Relaxed structures from a DFT study of these cases:
- a Se vacancy with added 2 F near the interface of amorphous Al2O3 on monolayer WSe2
- a Se vacancy near the interface of amorphous Al2O3 on monolayer WSe2

They can include metastable forms and reference structures, such as a clean host or a free molecule. Learned potentials proposed many of the starting structures, and made any amorphous part.

A periodic cell (Al64F2H8O100Se31W16, charge -2), relaxed in r2SCAN+rVV10:
221
Lattice="13.1978 0 0 0 11.4296 0 0 0 19.3007" pbc="T T T"
Se 10.933 1.269 1.429
Se 5.919 4.139 1.439
Se 9.154 4.216 1.36
Se 12.572 4.182 1.411
Se 1.025 7.004 1.447
Se 4.302 6.995 1.442
Se 7.581 7.027 1.396
Se 10.914 7.034 1.419
Se 5.955 9.879 1.441
Se 9.256 9.908 1.43
Se 12.589 9.862 1.422
Se 1.026 1.23 1.517
Se 4.305 1.279 1.487
Se 7.641 1.274 1.451
Se 2.642 4.123 1.468
Se 2.666 9.868 1.465
W 10.81 3.247 2.914
W 5.985 0.344 3.124
W 12.525 0.266 3.13
W 9.351 0.375 3.109
W 0.979 3.176 3.127
W 4.295 3.192 3.139
W 7.605 3.225 3.08
W 2.663 6.036 3.119
W 5.96 6.053 3.098
W 9.232 6.078 3.053
W 12.552 6.053 3.088
W 1.018 8.893 3.119
W 4.317 8.899 3.108
W 7.608 8.903 3.083
W 10.921 8.92 3.084
W 2.668 0.318 3.169
F 11.016 0.709 4.488
Se 9.275 4.142 4.699
Se 12.418 4.057 4.709
Se 10.888 7.006 4.742
Se 9.268 9.881 4.733
Se 0.946 1.271 4.804
Se 4.338 1.286 4.811
Se 7.688 1.319 4.771
Se 2.625 4.13 4.798
Se 5.97 4.151 4.776
Se 0.997 6.969 4.768
Se 4.323 6.99 4.773
Se 7.617 7.005 4.763
Se 2.676 9.823 4.797
Se 12.559 9.812 4.791
Se 5.976 9.861 4.758
F 10.134 2.081 6.284
H 1.267 7.445 7.048
H 1.598 11.027 7.066
H 9.404 6.153 7.492
H 7.312 8.675 7.573
Al 10.65 1.517 7.748
O 12.225 0.624 7.832
O 6.701 9.387 7.82
O 9.306 9.809 7.758
O 1.355 10.517 7.847
O 1.378 2.276 8.042
O 9.347 5.336 7.996
O 1.188 7.484 8.021
O 4.091 7.379 8.149
O 6.727 5.922 8.183
O 12.022 8.864 8.229
O 6.939 3.237 8.34
O 11.5 3.007 8.441
O 11.975 5.805 8.399
O 6.711 0.539 8.511
O 9.196 0.915 8.493
O 4.232 1.805 8.467
Al 5.174 8.81 8.545
Al 8.042 10.767 8.453
Al 12.994 2.075 8.612
O 4.235 4.614 8.612
Al 12.82 10.482 8.62
Al 12.696 7.293 8.72
O 4.166 10.249 8.655
Al 5.261 3.209 8.769
Al 7.831 4.772 8.836
Al 10.777 4.632 8.9
Al 5.244 6.185 8.938
Al 5.068 0.322 9.044
Al 10.454 9.424 8.953
Al 8.011 2.035 9.112
Al 2.591 7.223 9.064
Al 2.581 1.919 9.175
Al 2.34 10.205 9.37
O 9.17 3.517 9.515
O 11.408 10.72 9.821
O 2.17 5.765 9.932
O 5.813 7.868 9.856
O 9.863 8.18 10.018
O 0.659 9.905 10.002
O 2.596 0.379 10.094
O 2.822 8.574 10.218
O 8.223 10.352 10.224
O 13.073 1.621 10.344
Al 3.464 4.534 10.28
O 2.403 3.076 10.542
O 13.078 7.296 10.508
O 5.211 3.242 10.592
O 7.501 4.869 10.703
O 10.529 5.337 10.694
O 4.814 5.781 10.713
O 5.025 0.498 10.79
O 7.666 1.662 10.79
Al 11.849 0.484 11.14
Al 9.114 4.222 11.239
Al 0.835 5.869 11.166
Al 8.497 8.827 11.171
O 13.14 4.306 11.308
Al 10.675 7.154 11.343
Al 13.066 9.153 11.416
Al 8.466 0.161 11.519
Al 5.66 7.507 11.538
Al 6.052 1.683 11.644
Al 0.806 2.653 11.606
Al 5.938 4.598 11.637
Al 3.438 0.482 11.718
O 10.171 0.739 11.747
O 9.018 7.3 12.013
Al 2.912 8.569 12.005
O 11.433 8.712 12.006
O 6.824 8.746 12.071
O 10.333 3.294 12.183
Al 11.598 4.558 12.217
O 12.686 10.761 12.25
O 1.86 6.054 12.534
O 3.529 10.232 12.452
O 6.962 0.268 12.644
O 1.811 0.888 12.619
O 1.233 8.725 12.56
O 8.958 9.921 12.602
O 6.509 3.163 12.731
O 6.342 6.203 12.693
O 11.572 6.298 12.713
O 4.274 7.654 12.66
O 12.489 1.746 12.774
O 4.242 1.75 12.863
O 1.699 3.326 13.135
O 4.399 4.631 13.085
O 8.654 4.954 13.181
Al 8.019 6.593 13.187
Al 10.66 9.79 13.245
Al 10.535 1.763 13.266
Al 0.251 0.37 13.522
Al 7.295 9.5 13.645
O 8.642 2.046 13.83
Al 2.507 4.98 13.756
Al 4.889 6.33 13.842
O 12.099 4.141 13.879
Al 2.664 1.828 13.966
Al 5.117 3.087 13.983
Al 7.89 3.631 13.998
O 10.754 11.325 14.142
Al 7.432 0.845 14.226
Al 3.86 10.234 14.185
Al 11.69 6.926 14.339
Al 1.082 8.827 14.3
Al 0.365 3.394 14.42
O 7.804 7.864 14.409
O 10.809 8.504 14.533
O 5.484 9.801 14.678
O 0.411 10.405 14.76
O 3.259 0.315 14.928
O 0.896 1.733 14.939
O 6.45 4.167 14.935
O 3.447 6.073 14.868
O 2.779 8.963 14.886
O 7.837 10.701 14.87
O 6.057 1.657 15.002
O 10.876 2.167 15.037
O 3.585 3.059 15.019
O 0.102 7.518 14.985
O 1.299 4.765 15.09
Al 11.099 3.912 15.366
O 10.973 5.796 15.514
O 5.732 6.814 15.505
Al 10.565 0.508 15.81
O 9.251 4.03 15.9
Al 7.456 7.486 16.147
O 12.687 3.473 16.277
Al 10.459 8.79 16.268
O 8.846 1.052 16.438
Al 4.282 6.287 16.383
Al 5.677 9.997 16.453
O 12.181 0.397 16.601
Al 6.506 4.553 16.637
O 9.293 7.559 16.646
Al 0.119 10.44 16.595
Al 8.144 10.76 16.622
Al 3.135 0.367 16.7
Al 0.245 1.732 16.724
Al 9.54 5.788 16.708
Al 2.933 8.819 16.702
O 9.841 10.343 16.651
Al 5.988 1.614 16.771
Al 3.512 3.327 16.774
Al 0.771 4.664 16.755
Al 0.1 7.673 16.817
O 7.658 5.827 16.941
O 7.082 9.063 16.888
Al 8.854 2.677 17.026
O 4.724 4.654 17.048
O 12.068 8.931 16.972
O 3.983 10.232 17.017
O 1.438 0.343 17.139
O 1.256 9.03 17.059
O 6.499 0 17.151
O 4.237 1.726 17.221
O 7.053 2.96 17.32
O 1.89 3.426 17.366
O 3.619 7.449 17.403
O 0.27 6.125 17.503
O 10.188 2.729 18.139
O 10.444 5.308 18.137
H 11.347 5.651 18.181
H 11.721 2.225 18.329
H 10.388 3.686 18.325
O 12.722 2.069 18.421
H 13.063 2.82 18.937

A periodic cell (Al64F2H8O100Se31W16), relaxed in r2SCAN+rVV10:
221
Lattice="13.1978 0 0 0 11.4296 0 0 0 19.3007" pbc="T T T"
Se 1.217 1.321 1.438
Se 4.476 1.349 1.447
Se 7.78 1.34 1.413
Se 11.065 1.318 1.38
Se 4.487 7.042 1.44
Se 7.785 7.062 1.438
Se 11.081 7.081 1.448
Se 2.836 9.916 1.442
Se 6.132 9.912 1.428
Se 9.413 9.93 1.396
Se 12.752 9.927 1.394
Se 2.826 4.199 1.452
Se 6.135 4.2 1.457
Se 9.42 4.227 1.465
Se 12.702 4.231 1.456
Se 1.18 7.06 1.457
W 9.444 0.395 3.042
W 12.724 0.394 3.033
W 2.835 0.39 3.124
W 6.136 0.397 3.094
W 1.156 3.235 3.108
W 4.478 3.246 3.123
W 7.801 3.233 3.116
W 11.066 3.211 3.057
W 2.839 6.101 3.118
W 6.143 6.11 3.119
W 9.433 6.126 3.119
W 12.713 6.115 3.127
W 1.171 8.984 3.105
W 4.486 8.952 3.098
W 7.798 8.977 3.099
W 11.081 9.012 3.081
F 11.131 1.298 4.182
Se 6.135 9.925 4.75
Se 1.124 1.331 4.764
Se 4.493 1.34 4.787
Se 7.817 1.319 4.753
Se 2.809 4.187 4.788
Se 6.146 4.196 4.787
Se 9.46 4.189 4.757
Se 12.676 4.154 4.772
Se 1.177 7.069 4.76
Se 4.493 7.055 4.781
Se 7.789 7.079 4.788
Se 11.075 7.108 4.782
Se 2.84 9.905 4.774
Se 9.456 9.979 4.75
Se 12.703 9.977 4.755
F 10.169 1.952 6.205
H 1.229 7.586 7.061
H 1.528 11.199 7.165
H 9.351 6.226 7.579
H 7.249 8.618 7.632
Al 10.613 1.498 7.745
O 9.25 9.807 7.709
O 12.191 0.617 7.792
O 6.638 9.354 7.796
O 1.304 10.517 7.81
O 1.338 2.231 7.984
O 9.291 5.35 7.97
O 1.132 7.511 8.024
O 6.67 5.917 8.135
O 4.032 7.37 8.121
O 11.963 8.871 8.187
O 6.889 3.232 8.299
O 11.915 5.811 8.335
O 9.133 0.919 8.435
O 4.181 1.794 8.427
O 11.454 3.007 8.384
Al 7.981 10.757 8.426
O 6.65 0.52 8.459
Al 5.108 8.8 8.542
Al 12.953 2.072 8.584
O 4.185 4.6 8.576
O 4.106 10.241 8.619
Al 12.769 10.478 8.608
Al 12.63 7.297 8.703
Al 5.211 3.196 8.751
Al 7.774 4.772 8.814
Al 10.728 4.637 8.877
Al 5.191 6.175 8.915
Al 10.395 9.433 8.926
Al 5.012 0.31 9.015
Al 2.534 1.909 9.147
Al 7.964 2.039 9.086
Al 2.541 7.221 9.055
Al 2.284 10.195 9.353
O 9.126 3.514 9.478
O 5.762 7.846 9.834
O 11.35 10.737 9.784
O 2.101 5.757 9.895
O 9.821 8.173 9.98
O 0.604 9.881 9.975
O 2.541 0.371 10.066
Al 3.398 4.532 10.241
O 2.781 8.571 10.202
O 8.194 10.345 10.187
O 13.025 1.621 10.307
O 2.345 3.072 10.5
O 13.005 7.279 10.486
O 5.167 3.224 10.563
O 7.448 4.86 10.669
O 10.489 5.333 10.66
O 4.749 5.764 10.682
O 4.971 0.485 10.758
O 7.614 1.649 10.751
Al 11.8 0.491 11.124
Al 0.781 5.862 11.148
Al 8.46 8.82 11.148
Al 9.072 4.227 11.21
O 13.092 4.298 11.287
Al 10.639 7.15 11.317
Al 13.018 9.144 11.401
Al 8.421 0.154 11.491
Al 5.62 7.513 11.523
Al 5.998 1.673 11.607
Al 0.76 2.645 11.584
Al 5.877 4.594 11.606
Al 3.386 0.472 11.693
O 10.12 0.74 11.726
O 8.977 7.292 11.981
Al 2.866 8.557 11.991
O 6.787 8.749 12.043
O 11.381 8.71 11.978
O 10.283 3.292 12.159
Al 11.553 4.55 12.2
O 12.637 10.754 12.222
O 3.477 10.227 12.43
O 1.827 6.055 12.501
O 1.185 8.716 12.538
O 6.915 0.265 12.61
O 1.758 0.892 12.588
O 4.235 7.651 12.644
O 8.916 9.921 12.576
O 12.435 1.736 12.734
O 6.456 3.152 12.693
O 6.301 6.2 12.661
O 11.525 6.29 12.695
O 4.193 1.746 12.834
O 1.659 3.328 13.111
O 4.36 4.628 13.066
Al 10.49 1.762 13.249
O 8.61 4.948 13.151
Al 7.979 6.591 13.162
Al 10.618 9.79 13.22
Al 0.202 0.365 13.491
Al 7.259 9.5 13.621
Al 2.474 4.986 13.73
O 8.596 2.045 13.827
Al 4.856 6.327 13.823
Al 2.62 1.827 13.934
Al 7.814 3.617 13.917
O 12.057 4.131 13.862
Al 5.065 3.08 13.957
O 10.713 11.325 14.121
Al 7.374 0.843 14.189
Al 3.819 10.234 14.159
Al 11.656 6.923 14.32
Al 1.042 8.827 14.278
Al 0.334 3.406 14.395
O 7.771 7.864 14.385
O 10.778 8.503 14.509
O 5.444 9.805 14.654
O 0.366 10.405 14.74
O 7.797 10.712 14.848
O 3.21 0.315 14.898
O 0.839 1.734 14.909
O 6.421 4.159 14.904
O 3.415 6.071 14.854
O 2.737 8.963 14.866
O 6.005 1.655 14.975
O 10.844 2.164 15.03
O 3.537 3.057 15
O 0.069 7.517 14.97
O 1.26 4.776 15.064
Al 11.069 3.915 15.354
O 10.966 5.804 15.521
O 5.707 6.806 15.485
Al 10.519 0.499 15.79
O 9.272 4.046 15.953
Al 7.425 7.486 16.125
Al 10.425 8.786 16.239
O 12.666 3.475 16.274
Al 4.255 6.29 16.366
Al 5.639 10.004 16.426
O 8.831 1.05 16.463
O 12.127 0.38 16.604
Al 6.486 4.556 16.601
O 9.259 7.56 16.632
O 9.799 10.332 16.631
Al 0.078 10.429 16.569
Al 8.106 10.762 16.596
Al 3.093 0.375 16.666
Al 5.95 1.619 16.742
Al 0.171 1.709 16.665
Al 0.751 4.687 16.732
Al 9.523 5.793 16.712
Al 2.899 8.818 16.677
Al 3.487 3.346 16.753
Al 0.062 7.671 16.794
O 7.631 5.829 16.939
O 7.042 9.065 16.87
Al 8.834 2.682 17.026
O 4.711 4.659 17.033
O 12.03 8.929 16.964
O 3.942 10.24 16.997
O 6.462 0.006 17.137
O 1.392 0.358 17.116
O 1.221 9.029 17.053
O 4.197 1.733 17.205
O 7.024 2.96 17.302
O 1.897 3.519 17.402
O 3.594 7.454 17.393
O 0.224 6.13 17.51
H 11.352 5.666 18.127
O 10.136 2.765 18.2
O 10.431 5.371 18.178
H 11.717 2.292 18.312
H 10.34 3.732 18.327
O 12.712 2.097 18.405
H 13.107 2.888 18.804

A periodic cell (Al64F2H8O100Se31W16, charge -2), relaxed in r2SCAN+rVV10:
221
Lattice="13.1978 0 0 0 11.4296 0 0 0 19.3007" pbc="T T T"
Se 7.736 1.35 1.277
Se 9.465 9.856 1.316
Se 1.254 1.312 1.445
Se 4.486 1.343 1.383
Se 11.104 1.269 1.427
Se 2.845 4.196 1.424
Se 6.157 4.197 1.404
Se 4.52 7.023 1.409
Se 7.841 6.999 1.395
Se 1.215 7.058 1.45
Se 2.859 9.897 1.414
Se 6.161 9.872 1.361
Se 12.788 9.946 1.432
Se 9.493 4.166 1.483
Se 12.716 4.18 1.504
Se 11.133 7.049 1.45
W 9.353 0.391 2.886
W 6.154 0.385 3.003
W 7.794 3.187 3.049
W 7.835 8.93 3.019
W 2.901 0.373 3.091
W 12.805 0.43 3.107
W 11.093 3.098 3.123
W 1.23 3.221 3.116
W 4.51 3.238 3.073
W 2.88 6.092 3.098
W 6.182 6.093 3.079
W 9.475 6.084 3.103
W 12.773 6.111 3.126
W 4.522 8.936 3.054
W 1.22 8.976 3.106
W 11.112 8.985 3.067
F 11.671 1.47 4.483
Se 4.566 1.327 4.733
Se 7.836 1.291 4.68
Se 9.45 4.128 4.746
Se 6.18 4.173 4.733
Se 4.545 7.047 4.745
Se 7.831 7.066 4.748
Se 6.191 9.912 4.668
Se 9.469 10.026 4.654
Se 1.275 1.322 4.777
Se 12.729 4.149 4.766
Se 2.879 4.183 4.77
Se 1.235 7.063 4.762
Se 11.106 7.082 4.765
Se 2.903 9.895 4.752
Se 12.732 9.954 4.758
F 10.062 1.873 6.215
H 1.214 7.455 7.037
H 1.579 10.934 7.008
H 9.326 6.141 7.471
H 7.232 8.696 7.524
Al 10.587 1.471 7.723
O 9.22 9.807 7.718
O 12.176 0.604 7.82
O 6.621 9.397 7.799
O 1.314 10.467 7.808
O 1.299 2.257 8.038
O 9.276 5.333 7.987
O 1.117 7.462 8.011
O 4.023 7.383 8.133
O 6.661 5.927 8.169
O 11.953 8.832 8.166
O 6.88 3.241 8.344
O 4.17 1.808 8.449
O 11.41 2.988 8.378
O 11.91 5.775 8.39
Al 7.973 10.771 8.44
O 6.654 0.549 8.491
O 9.141 0.914 8.513
Al 5.105 8.813 8.532
Al 12.767 10.441 8.55
Al 12.913 2.073 8.598
O 4.17 4.619 8.597
O 4.102 10.253 8.644
Al 12.626 7.269 8.7
Al 5.197 3.214 8.763
Al 7.762 4.781 8.837
Al 10.698 4.616 8.894
Al 5.178 6.19 8.925
Al 10.38 9.384 8.883
Al 5.012 0.325 9.023
Al 2.526 7.222 9.05
Al 7.952 2.04 9.117
Al 2.519 1.913 9.157
Al 2.28 10.204 9.354
O 9.114 3.525 9.521
O 11.325 10.676 9.748
O 5.744 7.876 9.844
O 2.101 5.772 9.928
O 9.807 8.183 9.999
O 0.582 9.919 9.962
O 2.529 0.377 10.084
O 2.742 8.572 10.206
O 8.159 10.358 10.209
Al 3.401 4.536 10.265
O 12.933 1.662 10.354
O 2.322 3.085 10.5
O 12.977 7.311 10.493
O 5.134 3.255 10.583
O 7.438 4.883 10.693
O 10.467 5.354 10.695
O 4.749 5.791 10.697
O 4.973 0.495 10.766
O 7.595 1.662 10.789
Al 11.735 0.433 11.01
Al 9.054 4.244 11.245
Al 0.766 5.907 11.162
Al 8.436 8.839 11.16
O 13.076 4.349 11.312
Al 10.641 7.196 11.329
Al 13.004 9.224 11.411
Al 8.397 0.166 11.51
Al 5.597 7.508 11.527
Al 0.737 2.702 11.578
Al 5.871 4.607 11.631
Al 3.399 0.46 11.706
O 10.132 0.763 11.72
Al 5.973 1.684 11.656
O 8.982 7.332 12.015
Al 2.843 8.547 11.997
O 11.376 8.792 12.005
O 6.766 8.748 12.058
O 10.295 3.302 12.169
Al 11.527 4.605 12.216
O 12.657 10.886 12.185
O 3.506 10.203 12.423
O 1.807 6.106 12.522
O 1.162 8.771 12.541
O 6.9 0.268 12.645
O 1.831 0.84 12.64
O 8.887 9.948 12.586
O 6.469 3.18 12.716
O 6.288 6.212 12.681
O 11.521 6.355 12.695
O 4.214 7.646 12.655
O 4.242 1.746 12.837
O 12.638 1.948 12.918
O 1.708 3.323 13.066
O 4.356 4.638 13.06
O 8.609 4.967 13.153
Al 7.965 6.61 13.168
Al 10.435 1.787 13.258
Al 10.557 9.796 13.27
Al 0.262 0.403 13.498
Al 7.205 9.51 13.639
Al 2.42 4.974 13.726
O 8.588 2.056 13.792
Al 4.822 6.321 13.832
O 12.013 4.241 13.89
Al 2.649 1.833 13.956
Al 5.084 3.104 13.969
Al 7.846 3.651 13.992
O 10.698 11.357 14.114
Al 7.389 0.851 14.222
Al 3.821 10.223 14.158
Al 0.243 3.285 14.25
Al 11.632 6.929 14.342
Al 1.024 8.843 14.288
O 7.739 7.87 14.399
O 10.74 8.513 14.539
O 5.447 9.793 14.655
O 0.354 10.425 14.731
O 3.26 0.307 14.913
O 6.404 4.188 14.921
O 3.37 6.045 14.858
O 2.728 8.962 14.861
O 7.791 10.702 14.857
O 0.944 1.747 14.959
O 6.025 1.677 14.992
O 10.819 2.195 14.998
O 3.565 3.059 14.998
O 1.187 4.691 14.998
O 0.044 7.533 14.965
Al 11.048 3.938 15.371
O 10.903 5.83 15.535
O 5.656 6.816 15.495
Al 10.539 0.542 15.796
O 9.186 4.042 15.881
Al 7.392 7.498 16.137
O 12.587 3.459 16.286
Al 10.406 8.801 16.279
O 8.794 1.073 16.395
Al 4.205 6.279 16.37
Al 5.635 10.008 16.435
O 12.161 0.444 16.579
Al 6.44 4.565 16.626
O 9.806 10.371 16.638
Al 0.082 10.47 16.577
Al 8.104 10.777 16.605
Al 3.1 0.358 16.679
Al 0.27 1.782 16.718
Al 3.447 3.317 16.745
Al 0.687 4.643 16.66
Al 9.472 5.81 16.711
O 9.224 7.582 16.652
Al 2.884 8.817 16.682
Al 5.935 1.626 16.759
Al 0.054 7.677 16.799
O 7.591 5.841 16.932
O 7.032 9.074 16.877
Al 8.792 2.69 17.012
O 4.654 4.649 17.038
O 12.021 8.937 16.97
O 1.206 9.04 17.024
O 3.944 10.221 17
O 6.454 0.013 17.131
O 1.41 0.332 17.133
O 4.184 1.726 17.206
O 6.993 2.974 17.307
O 1.801 3.382 17.296
O 0.254 6.114 17.444
O 3.546 7.44 17.392
O 10.115 2.717 18.135
O 10.357 5.322 18.146
H 11.261 5.658 18.19
H 11.755 2.206 18.344
H 10.321 3.667 18.33
O 12.748 2.084 18.431
H 13.068 2.85 18.938

A periodic cell (Al64F2H8O100Se31W16, charge -4), relaxed in r2SCAN+rVV10:
221
Lattice="13.1978 0 0 0 11.4296 0 0 0 19.3007" pbc="T T T"
Se 8.297 3.617 1.318
Se 11.71 9.269 1.262
Se 5.039 9.297 1.449
Se 3.398 0.674 1.525
Se 6.739 0.664 1.491
Se 10.052 0.715 1.451
Se 5.024 3.525 1.485
Se 1.752 3.559 1.496
Se 11.657 3.623 1.482
Se 0.092 6.435 1.48
Se 3.376 6.411 1.472
Se 6.642 6.403 1.452
Se 8.331 9.24 1.479
Se 1.749 9.258 1.534
Se 0.076 0.638 1.56
Se 9.935 6.492 1.575
W 9.883 2.713 2.977
W 6.78 2.643 3.099
W 5.02 5.45 3.135
W 8.236 5.382 3.125
W 11.653 5.49 3.138
W 6.598 8.274 3.131
W 13.174 8.352 3.145
W 10.185 8.492 3.123
W 11.618 10.93 3.127
W 8.438 11.148 3.112
W 0.088 2.634 3.154
W 3.376 2.591 3.172
W 1.742 5.465 3.152
W 3.458 8.301 3.158
W 1.747 11.165 3.196
W 5.074 11.151 3.175
F 10.053 0.131 4.408
Se 11.547 3.548 4.731
Se 9.94 6.474 4.724
Se 8.345 9.214 4.738
Se 0.001 0.69 4.776
Se 3.416 0.692 4.845
Se 6.811 0.711 4.788
Se 5.08 3.527 4.79
Se 8.391 3.498 4.832
Se 1.73 3.567 4.834
Se 0.079 6.414 4.816
Se 3.388 6.389 4.826
Se 6.661 6.379 4.808
Se 1.736 9.211 4.797
Se 5.06 9.273 4.868
Se 11.695 9.246 5.006
F 10.421 1.572 6.233
H 7.471 9.206 6.949
H 1.577 8.105 7.079
H 1.878 11.14 7.092
H 9.666 6.148 7.271
Al 10.663 0.628 7.555
O 9.87 10.384 7.726
O 7.103 9.602 7.763
O 12.419 0.632 7.858
O 9.611 5.458 7.943
O 1.651 10.614 7.87
O 1.522 2.228 7.971
O 1.502 7.7 7.964
O 4.406 7.574 8.089
O 7.021 6.12 8.155
O 12.332 9.067 8.296
O 4.44 1.988 8.437
O 7.2 3.428 8.36
O 12.172 6.119 8.385
Al 5.527 8.999 8.434
O 6.886 0.703 8.494
Al 13.086 2.203 8.514
O 11.882 3.372 8.456
O 4.52 4.807 8.54
Al 8.251 11.013 8.46
O 9.366 1.109 8.597
O 4.45 10.388 8.645
Al 5.508 3.372 8.708
Al 13.03 7.501 8.697
Al 13.154 10.643 8.699
Al 11.079 4.839 8.842
Al 8.107 4.971 8.818
Al 5.529 6.367 8.879
Al 5.269 0.504 9.034
Al 2.905 7.392 8.997
Al 10.777 9.599 9.015
Al 2.76 2.055 9.095
Al 8.329 2.324 9.176
Al 2.651 10.344 9.377
O 9.416 3.737 9.565
O 2.45 5.928 9.847
O 6.119 8.094 9.799
O 10.033 8.354 9.937
O 11.688 10.869 9.901
O 2.884 0.538 10.061
O 0.972 10.116 10.081
Al 3.75 4.682 10.202
O 3.096 8.71 10.203
O 8.47 10.517 10.174
O 0.11 1.769 10.3
O 2.606 3.257 10.431
O 5.389 3.468 10.548
O 0.229 7.496 10.481
O 7.736 5.08 10.69
O 10.778 5.551 10.678
O 5.073 6.003 10.654
O 5.276 0.672 10.785
O 7.886 1.826 10.795
Al 1.136 6.048 11.098
Al 8.706 9.001 11.127
Al 12.106 0.695 11.166
Al 9.359 4.454 11.248
O 0.201 4.518 11.271
Al 10.88 7.321 11.297
Al 0.122 9.301 11.415
Al 8.716 0.332 11.49
Al 1.039 2.867 11.493
Al 5.895 7.692 11.47
Al 6.177 4.785 11.603
Al 3.685 0.639 11.695
O 10.407 0.938 11.722
Al 6.293 1.84 11.659
O 11.657 8.862 11.907
O 9.233 7.483 11.959
Al 3.145 8.715 11.99
O 7.055 8.94 12.034
O 10.584 3.507 12.177
Al 11.853 4.767 12.172
O 12.841 10.889 12.319
O 3.778 10.387 12.425
O 2.159 6.239 12.466
O 9.227 10.106 12.535
O 2.067 1.008 12.606
O 4.529 7.838 12.628
O 1.477 8.9 12.572
O 7.224 0.412 12.652
O 12.725 1.9 12.725
O 6.745 3.345 12.692
O 6.575 6.395 12.654
O 11.799 6.497 12.691
O 4.494 1.918 12.83
O 4.644 4.819 13.043
O 1.954 3.483 13.052
O 8.892 5.161 13.147
Al 8.241 6.793 13.145
Al 10.756 1.959 13.237
Al 10.966 10.02 13.16
Al 0.504 0.551 13.516
Al 7.532 9.72 13.591
Al 2.782 5.149 13.694
O 8.89 2.243 13.769
O 12.369 4.329 13.826
Al 5.134 6.527 13.802
Al 2.917 1.995 13.921
Al 5.386 3.274 13.948
Al 8.202 3.846 14.049
O 10.958 0.1 14.123
Al 7.721 1.029 14.228
Al 4.106 10.41 14.159
Al 11.929 7.126 14.31
Al 1.333 9.016 14.311
Al 0.628 3.568 14.35
O 8.043 8.069 14.355
O 11.079 8.724 14.474
O 5.732 9.995 14.65
O 3.69 6.258 14.825
O 0.67 10.598 14.754
O 8.102 10.865 14.843
O 3.518 0.496 14.904
O 1.153 1.915 14.886
O 6.691 4.359 14.896
O 3.035 9.142 14.874
O 6.323 1.843 14.97
O 11.123 2.369 14.995
O 3.845 3.236 14.966
O 1.571 4.924 15.015
O 0.341 7.701 14.961
Al 11.368 4.1 15.313
O 5.966 7.02 15.446
O 11.2 5.966 15.464
Al 10.822 0.72 15.79
O 9.434 4.196 15.765
Al 7.69 7.692 16.084
O 12.944 3.672 16.218
Al 10.714 9.007 16.216
O 9.051 1.251 16.337
Al 4.523 6.485 16.337
Al 5.924 10.181 16.428
O 12.45 0.623 16.565
Al 6.738 4.745 16.599
Al 9.752 5.985 16.626
O 9.545 7.761 16.57
O 10.099 10.555 16.643
Al 0.373 10.651 16.583
Al 8.394 10.94 16.595
Al 3.395 0.554 16.679
Al 6.245 1.796 16.74
Al 0.547 1.959 16.707
Al 3.768 3.5 16.722
Al 1.042 4.843 16.689
Al 3.188 9.012 16.698
O 7.884 6.034 16.849
Al 0.361 7.865 16.804
O 12.324 9.128 16.922
O 7.331 9.249 16.851
Al 9.089 2.868 16.968
O 4.957 4.846 16.995
O 1.508 9.233 17.023
O 4.237 10.425 16.995
O 6.751 0.182 17.11
O 1.701 0.538 17.105
O 4.499 1.913 17.184
O 7.292 3.157 17.274
O 2.123 3.536 17.256
O 0.718 6.336 17.43
O 3.918 7.658 17.375
O 10.468 2.844 18.009
O 10.552 5.393 18.039
H 10.631 3.794 18.259
O 13.059 2.287 18.397
H 12.066 2.43 18.375
H 10.431 5.85 18.889
H 0.27 2.86 19.067
